Simulation summary

r2SCAN+D3(BJ) predicts that Hf₂H₄Se₃S in Cm has an average nearest-neighbor distance around Se (CN = 4) of 2.788 angstrom and an average nearest-neighbor distance around S (CN = 4) of 2.677 angstrom.
HSE06 gives Mg₄STeSe₂ in Amm2 an average nearest-neighbor distance around Se (CN = 4) of 2.592 angstrom.